Computed values

* the Σ9 (221)[1-10] symmetric tilt grain boundary in CsCl-type IrAl: DFT-r2SCAN radius of the largest sphere that contains no nucleus 1.95 Å
* (101) surface of α-cristobalite SiO₂ with a single-silanol density of 4.9 nm⁻², Sn atom (in Cl3H2HfO3Sn; bonded to 3 O, and to 2 O of the surface) of the adsorbed product of the step Sn-O-H* + HfCl4 → Sn-O-HfCl3* + HCl (earlier: SnCl4 binds at O-H and loses Cl as HCl, then H2O replaces the grafted group's Cl with OH, releasing HCl (three times)), surface coverage 0.61 nm⁻²: r2SCAN+rVV10 (remark: the product may have lower forms) smallest bonded Sn–O distance 1.95 Å, longest Sn–O bond length 2.08 Å, shortest Sn(adsorbate)–O(surface) bond length 1.93 Å, d_max(Sn–O) to the surface 2.26 Å, height z (z = 0 at the top heavy atom of the adsorbate-free surface) 1.0 Å